Hg2TeBr3 [P2_1/c], Li_i⁰ defect, 24-atom cell | TM | net spin moment of the cell 1 μB | largest spin moment on one atom 0.287 μB
GeSiO4 [P21/c], neutral Ge vacancy, 36-atom cell | WC (remark: doubtful: the moment doesn't fit the electron count, so bands are partly filled on this k-mesh) | net spin moment of the cell 3.734 μB | largest spin moment on one atom 0.360 μB
Ta2NbVO10 [Amm2], Va_O⁰ defect (site 2 of 6), 28-atom cell | GGA-PBEsol | net spin moment of the cell 2 μB | largest spin moment on one atom 0.960 μB
Rb5AuO2Po [P4/mmm], neutral Rb vacancy (10-fold site), 36-atom cell | r²SCAN | net spin moment of the cell 1 μB | largest spin moment on one atom 0.115 μB
RhCoNiAl [I-4m2], neutral Ni-on-Al antisite, 32-atom cell | r²SCAN (remark: doubtful) | net spin moment of the cell 24.15 μB
Ba3NiN2O [P4/mmm], Ba_i⁰ defect, 28-atom cell | r²SCAN+rVV10 | net spin moment of the cell 6 μB | largest spin moment on one atom 1.028 μB
cotunnite hafnia [Pnma], Li_Hf defect, 1 in 8 | DSH (remark: doubtful) | net spin moment of the cell 2 μB | largest spin moment on one atom 0.733 μB
ilmenite-type CoMnO3, vanadium atom occupying a Mn lattice site, 1 in 8 | r²SCAN+rVV10 | net spin moment of the cell 2 μB | largest spin moment on one atom 2.619 μB